[r²SCAN] Ti3V3Sn2 (R32): 5p orbital population per Sn atom (occupied states) = 3.3, E_F-referenced center of mass of the occupied Sn 5p partial DOS = -3.27 eV
[r²SCAN+rVV10] C17H15ClO5 (P-1, No. 2): 2p orbital population per C atom (occupied states) = 2.7, occupied C 2p band centre relative to the VBM = -5.37 eV, 1s orbital population per H atom (occupied states) = 0.7, occupied H 1s band centre relative to the VBM = -5.76 eV, 2p orbital population per O atom (occupied states) = 4.3, occupied O 2p band centre relative to the VBM = -4.27 eV